- LaMg2NbN4 (Pmn21), at 600 K: r²SCAN κ_L along a in a single 100 nm grain 3.8 W m⁻¹ K⁻¹, lattice contribution to the thermal conductivity along b within one grain of size 100 nm 1.9 W m⁻¹ K⁻¹, c-axis lattice thermal conductivity of a single 100 nm grain 2.8 W m⁻¹ K⁻¹
- LiBa2ReN4 (P21/m): r²SCAN maximum polar-mode LO frequency ω_LO 979 cm^-1